First-principles data

clean amorphous InGaZnO4 surface, surface Zn atom (bonded to 3 O, and to Cl of the adsorbate; 1.2 Å below the adsorbate-free surface's top heavy atom) beside intact adsorbed SiCl4, θ = 0.86 nm⁻² by PBEsol ΔSCF on r²SCAN+rVV10 geometries (remark: its lab check passed, but had no case like this; one small patch, and a learned potential made the glass; its calibration, in a metal, may not carry over; at best metastable, as a reacted form is lower) -> Zn 2p3/2 core-level binding energy (CLBE, from the surface's pre-adsorption vacuum level, aligned to one measured peak) 1028.12 eV
ZnO(0001) (wurtzite, hydroxylated, 5.6 bridging OH/nm²), surface Zn atom (bonded to 3 O, and to S of the adsorbate; 1.3 Å below the adsorbate-free surface's top heavy atom; one of 2 alike) beside the adsorbed product of the step OH* + EtSH → SEt* + H2O, θ = 0.92 nm⁻² by r²SCAN ΔSCF on r²SCAN+rVV10 geometries (remark: its lab check passed, but had no case like this; the slab has an unscreened polarization field; the slab's own field lowers the top's lines by roughly 0.2 eV against the substrate's; its calibration, in a metal, may not carry over; the product may have lower forms) -> Zn 2p3/2 core-level binding energy (CLBE, from the surface's pre-adsorption vacuum level, aligned to one measured peak) 1024.42 eV